Simulation summary

Crystal; Symmetry; Case; Functional; Result
Ga4PbO7; Pmn21; -; HSE; calculated band gap 4.47 eV
tetragonal scheelite TaTbO4; -; -; r²SCAN; formation energy -3.56 eV per atom
In16CAs15; I-43m; -; r2SCAN+rVV10; "density 5.68 g/cm³; energy above competing phases 82 meV/atom; cohesive energy 3.25 eV/atom; states at Fermi level 0.17 per eV per atom"
YNaSi4; I-4m2; -; r²SCAN; "density 3.17 g/cm³; energy above competing phases 89 meV/atom; cohesive energy 4.23 eV/atom; states at Fermi level 0.24 per eV per atom"
K2SnTe3; Cmce; -; HSE; "calculated least direct gap 1.76 eV; calculated band gap with spin-orbit coupling 1.58 eV; density 4.30 g/cm³; energy above competing phases -2 meV/atom"
(100) LiTeBr4 surface; Cccm; -; r2SCAN+rVV10; surface energy 0.25 J/m²
Ba5Ir4VO18; P1; -; r²SCAN; volume 15.8 Å³ per atom
V5Li3O10; P1; -; r2SCAN+U; formation energy -2.44 eV per atom
(231) AlIr4 surface; I4/m; -; r²SCAN; surface energy 2.50 J/m²
Al2GeI8; C2/m; -; r2SCAN+rVV10; volume 40.0 Å³ per atom
Pt5SrSi2; Immm; -; r²SCAN; "density 13.62 g/cm³; energy above competing phases 4 meV/atom; cohesive energy 5.82 eV/atom; states at Fermi level 0.31 per eV per atom"
Cu4CaP2; P42/mnm; -; r2SCAN+rVV10; formation energy -0.52 eV per atom
YZnAsO; P4/nmm; -; r2SCAN+rVV10, averaged at 300 K; mean hole mass 0.40 mₑ
Hf2ZrGeO8; I-42m; -; HSE; calculated least direct gap 6.08 eV
Bi(N3)3; P-1; -; HSE; calculated band gap 3.19 eV
Bi5Au3Sb; P31m; -; r²SCAN; formation energy 0.00 eV per atom
Ga3Ni2La; P6/mmm; -; r²SCAN; "shear modulus 59 GPa; Young's modulus 151 GPa"
Zr4N3; C2/m; -; GGA-PBEsol; volume 13.5 Å³ per atom
Ag4Lu; I4/m; -; r²SCAN; "density 10.80 g/cm³; energy above competing phases -14 meV/atom; cohesive energy 3.35 eV/atom; states at Fermi level 0.32 per eV per atom"
(201) CdHo2Ge2 surface; P4/mbm; -; r²SCAN; surface energy 1.16 J/m²
Pb2ZrTiO6; I4mm; -; r2SCANh; magnetic moment 0.00 μB per atom
TiNiLi2O4; P2/m; -; r2SCAN+U; formation energy -2.43 eV per atom
Al4SiC4; P63mc; rhodium interstitial defect (Rh_i); the study of a defect (r2SCAN, against HSE06's band edges); "defect's formation energy in mid-gap, under the growth that favours it 5.45 eV; interstitial's formation energy in mid-gap, from its element 3.51 eV"
Zn3K4F10; I4/mmm; -; r2SCAN+rVV10; formation energy -2.89 eV per atom